| Compound | Space group | Method | Electronic DOS at the Fermi energy [per eV per atom] |
|---|---|---|---|
| MoGa3 | C2/m | r²SCAN | 0.029 |
| LaNi4In | F-43m | r²SCAN | 0.51 |
| SrAgAu10 | Pmmm | r²SCAN | 0.24 |
| Ni14IrGe | Amm2 | r²SCAN | 1.08 |